Calculated properties

C12H26N2O10 (space group P-1) by r2SCAN+rVV10 shifted to the HSE06 gap => n(589 nm) at 37° from the b axis 1.50, n(589 nm) at 59° from the b axis 1.58, refractive index (589 nm, 31° from c) 1.66
lead chloride iodide (space group Pnma) by r2SCAN+rVV10 shifted to the HSE06 gap => index of refraction for a-polarized light (589 nm) 2.73, b-axis refractive index at 589 nm 2.80, n (E ∥ c, λ = 589 nm) 2.68
CsNaCeBr6 (cesium sodium cerium bromide) (space group P-31c) by r2SCAN+rVV10 shifted to the HSE06 gap => real part of the refractive index at 589 nm with the electric field perpendicular to c 1.87, n (E ∥ c, λ = 589 nm) 1.86
Fr2(HF2)F2 (space group P4/mmm) by r2SCAN shifted to the HSE06 gap => real part of the refractive index at 589 nm with the electric field perpendicular to c 1.46, n (E ∥ c, λ = 589 nm) 1.67